Computed values

compound; symmetry; method; magnetic moment [μB per atom]
ordered HgTe0.2Se0.8; I-4, No. 82; r²SCAN; 0.0
Ge2Te3; C2/c, No. 15; HSE06; 0.0
CoPt2Al4; R-3m, No. 166; r²SCAN; 0.0
ZrCu4Ag; F-43m, No. 216; PBEsol; 0.0